DFT results

Q: What does DFT-LDA give for the (11-20) face of La2RhPtP2 (space group P-6m2, hexagonal) (8.3 Å thick film) (remark: doubtful: it includes the strain energy of another functional's geometry)?
A: The surface energy γ is 1.55 J m-2.

Task: estimate the r2SCAN+rVV10 result for the (10-10) surface of K2Mg2Si2O7 (space group P-31m) (4.4 Å film).
Answer: surface energy γ 1.11 J m-2

Q: What does HSE give for the (101) face of La2Au2Al (space group P4/mbm, tetragonal) (10.8 Å thick film) (remark: doubtful: it includes the strain energy of another functional's geometry)?
A: The surface energy γ is 0.96 J m-2.

Task: estimate the HISS result for the (110) surface of MgWRh2 (space group P4/mmm) (6.1 Å film) (remark: doubtful: it includes the strain energy of another functional's geometry).
Answer: surface energy γ 2.23 J m-2

Task: estimate the DFT-LDA result for the (110) face of Pt5Al (space group C2/m, monoclinic) (10.9 Å thick film) (remark: doubtful: it includes the strain energy of another functional's geometry).
Answer: surface energy γ 2.27 J m-2

Q: What does MS1 give for the (110) face of ordered Pt2Ge0.2Si0.8 (space group C2/m, monoclinic) (10.7 Å thick film) (remark: doubtful: it includes the strain energy of another functional's geometry)?
A: The surface energy γ is 2.16 J m-2.

Task: estimate the DFT-LDA result for the (010) face of Ru2PtAl3 (space group Cmmm, orthorhombic) (12.6 Å thick film) (remark: doubtful: it includes the strain energy of another functional's geometry).
Answer: surface energy γ 2.68 J m-2

Task: estimate the HSE result for the (110) face of NbCo2Al3 (space group P4/mmm, tetragonal) (6.0 Å thick film) (remark: doubtful: it includes the strain energy of another functional's geometry).
Answer: surface energy γ 2.37 J m-2

Task: estimate the rev-vdW-DF2 result for the (110) surface of V3W3N4 (space group P4mm) (4.1 Å film) (remark: doubtful: it includes the strain energy of another functional's geometry).
Answer: surface energy γ 1.80 J m-2

Q: What does r²SCAN give for the (100) surface of MnNi3 (space group I4/mmm) (7.0 Å film) (remark: not the ground state; doubtful: it includes the strain energy of another functional's geometry)?
A: The surface energy γ is 2.16 J m-2.

Q: What does HSEsol give for the (100) face of ordered In0.8Ga0.2P (space group I-4m2, tetragonal) (8.2 Å thick film) (remark: doubtful: it includes the strain energy of another functional's geometry)?
A: The surface energy γ is 0.76 J m-2.

Q: What does GGA-PBEsol give for the (10-10) surface of Sc3Pt2Sn3 (space group P-62m) (6.4 Å film)?
A: The surface energy γ is 1.54 J m-2.